First-principles data

* Ta(NH2)Cl5* → TaCl5* + NH2* on the N-terminated ε-TaN(10-11) surface: rev-vdW-DF2 (remark: further bonds break past the saddle) Ta–N distance in the transition state, breaking bond 3.49 Å, absolute value of the transition-state imaginary frequency, frozen slab 50 cm⁻¹, net charge on the adsorbate at the saddle point (Bader partitioning) -1.02 e, ZPE correction to the forward barrier -0.04 eV